SiO2 on Si(110), Si atom (bonded to 3 O at 1.62 to 1.64 Å and 1 Si at 2.41 Å; 1.2 Å from the defect's centre; 2.6 Å into the amorphous SiO2 from the interface) at an O vacancy (charge 0; 3.4 Å into the amorphous SiO2 from the interface) in a stack; r2SCAN ΔSCF on HSE06 geometries (remark: atoms' shifts narrowly missed their lab check; one small model of the interface; the frozen core made Si's shifts 12% too large in test molecules); Si 2p BE shift vs. the same atom without the defect: -0.59 eV